the reaction SiH(CH3)3* → Si(CH3)3* + H* on Mo(110) precovered with 5.3 I per nm², 1.12 nm² cell
functional: harmonic transition-state theory on r2SCAN+rVV10//rev-vdW-DF2
remark: the same calculation in rev-vdW-DF2 missed its lab check on clean surfaces' barriers; any barrier to entering the layer is left out; may be too fast, as any rise to the separated fragments isn't counted
log10 of the reaction probability per collision from the gas (300 °C, if the layer doesn't block it): -6.3

the reaction CH3CH(CH3)OH* → CH3CH(CH3)O* + H* on Ru(0001) precovered with 1.3 dmpd per nm², 1.59 nm² cell, dmpd: 2,4-dimethylpentadienyl
functional: harmonic transition-state theory on RPBE//rev-vdW-DF2
remark: any barrier to entering the layer is left out; may be too fast, as any rise to the separated fragments isn't counted
log10 of the reaction probability per collision from the gas (300 °C, if the layer doesn't block it): -10.1